Calculated properties

Calculations on a complex of a missing Zn atom and a missing Zn atom (v(Zn)–v(Zn)) in zinc telluride (ZnTe) in #216 (most stable geometry for each charge state) with HSE06 hybrid DFT (remark: the pair may not be bound; not checked against measurements) yield a transition level ε(3-/4-) measured from the VBM of 1.74 eV.
Calculations on a shorted capacitor of polar (Pca21) Hf0.5Zr0.5O2 (001) between Mo(110) electrodes (8 cation planes thick, ordered alloy, bcc Mo strained to fit the film, abrupt single-domain model, polarization counted from cubic fluorite, with Ru in place of the metal of the electrode's first plane at its top interface) with TASK on r2SCAN+rVV10 geometries (remark: not checked against measurements; an electrode reconstructed) yield a difference in average electron barrier height of the two interfaces (polarization up minus down) of 0.52 eV.
Calculations on an isolated Rh adatom on a 1T-PtSe₂ monolayer with transition-state theory on PBEsol with r2SCAN+rVV10's prefactor (remark: the same calculation in r2SCAN+rVV10 missed its lab check on barriers) yield a hop frequency per pathway in the easiest direction at 25 °C of 1600 s⁻¹, a hop frequency per pathway in the easiest direction at 100 °C of 130000 s⁻¹, a hop frequency per pathway in the easiest direction at 250 °C of 1.8e+07 s⁻¹ and a hop frequency per pathway in the easiest direction at 400 °C of 2.9e+08 s⁻¹.
Calculations on an O atom (bonded to 1 In and 2 Zn; 2.84 Å from the defect) at an O vacancy holding one H (charge +1; as H on metal; the missing O was bonded to 1 In and 3 Zn; nearest metals In at 1.8 Å, Zn at 2.1 Å, Zn at 2.3 Å, Zn at 3.1 Å and Zn at 3.3 Å) in a-InZnO (In:Zn = 1:1) with r2SCAN meta-GGA (remark: such values missed their lab check; a learned potential made the glass; includes a lasting rearrangement of the glass) yield a ¹⁷O QCC (C_Q) of 3.46 MHz and a η (EFG) of 0.84.
With LAK ΔSCF on r2SCAN geometries, we obtain for an O atom (neighbours Ga at 1.78 Å (which has 4 O), Zn at 1.96 Å (3 O), In at 2.12 Å (5 O); 2.52 Å from the defect) at an O vacancy with one H 2.4 Å away (charge -1; as H on metal; the missing O was bonded to 2 In, 1 Ga and 1 Zn; the metals nearest to the vacant site are In at 1.7 Å, Ga at 1.9 Å, Zn at 2.3 Å, In at 2.6 Å and Zn at 3.4 Å) in In-Ga-Zn oxide (amorphous, 1:3:6 metal atomic ratio) (remark: not checked against measurements; a learned potential made the glass; it may ionize in a larger cell; metals trap two of the electrons, and in HSE06 such forms are almost never as stable as charge +1; without the cell's charged background, about 0.2 eV higher per unit of positive charge) an O 1s chemical shift in binding energy, referenced to the average of all O sites in the defect-free film of -0.28 eV.
Calculations on a PtSe₂-supported SnSSe layer (S-Sn-Se bottom to top) in the registry halfway between AbC AcB and AbC BaC (sites labeled bottom to top, uppercase for anions and lowercase for cations, strained to the same lattice parameter) with rev-vdW-DF2 (remark: not checked against measurements; rough, as the gap is nearly or fully closed) yield a potential step ΔV (upper minus lower vacuum) of 295.5 mV.
With r2SCAN+rVV10//rev-vdW-DF2, we obtain for the reaction SiH3Cl* → SiH2Cl* + H* on Si-terminated tetragonal WSi2(112) precovered with 12.9 O per nm² (1.24 nm² cell) (remark: not checked against measurements; the surface itself rearranges; it may split as it lands; may include a further rebuilding of the surface) a reaction energy with each species adsorbed separately of -0.31 eV.
Calculations on amorphous SrTiO₃ with one added Mg atom (charge state +2, averaged over cells) with r2SCAN+rVV10 on r2SCAN geometries (remark: not checked against measurements; a learned potential made the glass) yield a migration barrier over 10 Å from the lowest-energy site of 2.13 eV.
Calculations on a C atom (bonded to 2 H and 2 C) of intact adsorbed CpH on Ir(111), with a quarter layer of O in fcc hollows (2×2) (coverage 0.98 per nm²) with PBEsol ΔSCF on r2SCAN+rVV10 geometries (remark: not checked against measurements; a bond of the surface opens) yield a core-level C 1s binding-energy shift (relative to C bonded to 2 H and 2 C in gaseous CpH, after adding the adsorbate-free surface's work function) of -1.08 eV.
Calculations on an O atom (bonded to 3 In and 1 Ga; 2.87 Å from the defect) at an O vacancy holding one H (charge +1; as H on metal; the missing O was bonded to 2 In, 1 Ga and 1 Zn; nearest metals Ga at 1.9 Å, In at 2.3 Å, Zn at 2.5 Å, In at 2.7 Å and In at 3.9 Å) in In-Ga-Zn oxide (amorphous, 4:1:1 metal atomic ratio) with r2SCAN meta-GGA (remark: such values missed their lab check; a learned potential made the glass) yield a ¹⁷O QCC (C_Q) of -5.60 MHz and a η (EFG) of 0.56.
With r2SCAN meta-GGA, we obtain for a Ga atom (bonded to 5 O; 3.44 Å from the defect) at an O vacancy holding one H (charge -1; as H on metal; the missing O was bonded to 3 In and 1 Ga; nearest metals Ga at 1.9 Å, In at 2.4 Å, In at 2.6 Å, In at 2.7 Å and In at 3.1 Å) in a-InGaO (In:Ga = 1:1) (remark: not checked against measurements; a learned potential made the glass; it may ionize in a larger cell; metals trap two of the electrons, and in HSE06 such forms are almost never as stable as charge +1; includes a lasting rearrangement of the glass; without the cell's charged background, about 0.2 eV higher per unit of positive charge; with the core hole its sign may differ) an initial-state ΔBE(Ga 1s) vs. the Ga mean in the defect-free film of 0.12 eV and a change in the atom's initial-state Ga 1s binding energy on introducing the defect of 0.16 eV.
With r2SCAN on HSE06 geometries, we obtain for Ni on Y's site in cubic Y2O3 in Ia-3 (charge 0, spin 1/2, on the Y site with 6 O at a mean 2.28 Å, about Ci symmetry, nucleus: O with 1 Ni at 2.00 Å and 3 Y at 2.32 to 2.37 Å, 2.0 Å from the atom with the most spin, mean of 2 alike) a CQ(¹⁷O) of -5.96 MHz and a net unpaired spin inside the atomic Voronoi polyhedron of -0.044 electrons.
Calculations on a Ga atom (bonded to 4 O at 1.79 to 1.89 Å) in In-Ga-Zn oxide (amorphous, 2:1:3 metal atomic ratio) (quenched, defect-free, sample ID 7) with r2SCAN meta-GGA (remark: such values missed their lab check; a learned potential made the glass) yield a NQCC C_Q for Ga-71 of 17.2 MHz and a η (EFG) of 0.86.
Calculations on MoSe₂ (2H polytype, P63/mmc) containing 5.0×10²⁰ Cl atoms per cm³ on 1.56% of its Se lattice sites (bulk vdW solid, neutral dopant array, undoped-host lattice parameters from r2SCAN+rVV10, site point group 3m, SOC off) with r2SCAN on r2SCAN+rVV10 geometries (remark: the same calculation in HSE06 missed its lab check; another form is close in energy, and other methods may prefer it) yield a theoretical doping-induced band gap change between the host-like band edges of -0.049 eV.
Calculations on a C atom (in C6H17HfN2O; bonded to 2 H, N and C; one of 2 alike) of the adsorbed product of the step O-Hf(NEtMe)3* + H2O → O-Hf(NEtMe)2(OH)* + HNEtMe (earlier: Hf(NEtMe)4 binds at O-H and loses NEtMe as HNEtMe) on hydroxylated h-La₂O₃(0001) with 10.0 OH nm⁻² (adsorption density 0.83 nm⁻²) with r2SCAN on r2SCAN+rVV10 geometries (remark: one of several forms of this termination; the surface is metastable, as it has a lower form; the product may have lower forms) yield a Bader effective charge of carbon in the ground state of 0.43 e.
With r2SCAN+rVV10, we obtain for a gain peak (mostly the antisymmetric deformation of CH3 bonded to N; the lower in wavenumber of 2 such) in the infrared difference spectrum (after less before, reacting groups only, field normal to the surface, 20 cm-1 line width) of the step Si-H* + Hf(NMe2)4 → Si-Hf(NMe2)3* + HNMe2 on 4H-SiC(0001), with one H on each top Si atom (1.0 nm² cell) (remark: the product may have lower forms) a harmonic wavenumber of 1466 1/cm.
With r2SCAN meta-GGA, we obtain for Pt on Sn's site in rutile SnO2 in P42/mnm (in its lowest form at each charge) (remark: not checked against measurements) a relaxation volume ΔV_rel of the 0 charge state of -3.4 Å3, a formation energy sensitivity to equibiaxial tensile strain in the (001) plane for the defect with charge 0, ∂E_form/∂ε of 67 meV/% and a strain coefficient of the formation energy for uniaxial stress along [100], tension positive, charge state q = 0 of 13 meV/%.
Calculations on the loss of one H atom from adsorbed NH₃ to the Mo(321) surface, leaving NH₂* and H*, at a (CH₃)₃CN precoverage of 3.0 per nm² (lateral cell area: 1.67 nm²) with r2SCAN+rVV10//rev-vdW-DF2 (remark: the same calculation in rev-vdW-DF2 missed its lab check on clean surfaces' barriers; the layer rearranges into a lower form than its reference; the layer has a lower arrangement that the search missed; counts from the reactant's rearranged layer; the top may be too high, as its layer is in a higher form than the reactant's; the search may have missed a lower arrangement of the layer) yield an intrinsic activation energy of the surface step, from the adsorbed reactant of 0.69 eV.
Calculations on vacancy-compensated Ga-doped Pca2₁ Hf₀.₅Zr₀.₅O₂, Ga on 12.5% of cation sites and vacancies on 3.12% of O sites (ε = 0% (biaxial), (111) film, Hf₁₄Zr₁₄Ga₄O₆₂ SQS supercell, uniform P reversal, oxygen moving across the cation planes via a Pbcm structure) with HSE06 on r2SCAN+rVV10 geometries (remark: not checked against measurements; includes an atom's hop to another site) yield a polarization reversal barrier of 163.0 meV per formula unit.
With binary-encounter-Bethe (BEB) theory on G0W0 levels//ωB97X-D3(BJ), we obtain for gaseous AcOtBu (name: tert-butyl acetate) (remark: not checked against measurements) a Maxwellian EII rate coefficient at kT_e = 2 eV of 2.3e-16 m³/s, a Maxwellian EII rate coefficient at kT_e = 3 eV of 2.4e-15 m³/s, a Maxwellian EII rate coefficient at kT_e = 5 eV of 1.9e-14 m³/s and a Maxwellian EII rate coefficient at kT_e = 10 eV of 1.2e-13 m³/s.
With r2SCAN meta-GGA, we obtain for an O atom (bonded to 1 In, 2 Ga and 1 Zn; 3.65 Å from the defect) at interstitial H (charge +1; as a hydroxyl; nearest metals Ga at 2.5 Å, Ga at 2.5 Å, Zn at 2.9 Å, In at 3.0 Å and In at 3.9 Å) in amorphous In-Ga-Zn oxide (In:Ga:Zn = 1:2:1) (remark: such values missed their lab check; a learned potential made the glass) a ¹⁷O QCC (C_Q) of -3.00 MHz and a η (EFG) of 0.40.
With HSE06 hybrid DFT, we obtain for the Si_2O≡Si• dangling bond with added NH₂, near the HfO₂/Si(001) interface (d = 0.6 Å into Si, interface 2: lower Si(001)/HfO₂) (remark: one site in one model; the site was built around H, so may be tight; a lower structure may be missing; the passivant also bonds to other atoms; its depth differs with its charge; not checked against measurements) a passivation energy relative to molecular N₂ and H₂, EF at Si mid-gap, negative when exothermic of -2.71 eV and a passivation energy with NH₃, releasing 1/2 H₂ (negative if exothermic, Fermi level at Si midgap) of -1.60 eV.
With RPBE//r2SCAN+rVV10, we obtain for the reaction O-H* + SiH3(NiPr2) → O-SiH3* + HNiPr2 (first ligand exchange) on hydroxylated monoclinic HfO2(-111), with 2.3 terminal OH, 2.3 bridging OH and 2.3 H2O per nm² (1.31 nm² cell) (remark: r2SCAN+rVV10 missed its lab check on barriers; a higher saddle may lie on the way) an activation energy from the adsorbed state of 1.23 eV and a transition state energy with respect to the isolated reactants of 1.73 eV.
Calculations on CuH on the Al/Cu-terminated (101) facet of the θ phase of CuAl₂ with rev-vdW-DF2 yield a closest Cu(ads)–Al(surf) contact of 2.43 Å, a shortest Cu(adsorbate)–Cu(surface) bond length of 2.51 Å, a closest H(ads)–Al(surf) contact of 1.78 Å and an intra-adsorbate Cu–H bond length of 1.63 Å.